DFT results

[r²SCAN] TaNbSn (space group I4mm), (100) surface, 12.3 Å film: surface energy = 2.22 J/m²
[HSE] C6Nb2Ta3V (010) (space group C2/m), 9.3 Å thick film (remark: doubtful: it includes the strain energy of another functional's geometry): surface energy = 3.38 J/m²
[PET-OMAD-S (machine-learned potential)] HfAuCuIn (space group F-43m), (110) surface, 9.2 Å film: surface energy = 1.22 J/m²
[HSE] INZn2 (100) (space group Pnma), 9.5 Å thick film: surface energy = 0.54 J/m²